According to a mean-field microkinetic model on rev-vdW-DF2 (worse than guessing on published processes), thermal ALD of Rh on Rh(111) from RhH(CO)4, then HCOOH (doses: 10 Pa for 2 s then 100 Pa for 10 s, with 5 s purges) (remark: this model missed its lab check; the model has no sink for the precursor's carbon, so any that stays limits growth; unlimited, CVD-like growth from an endless supply of gas) has a net growth per cycle (GPC) of Rh at 400 °C of 140000 atoms/nm².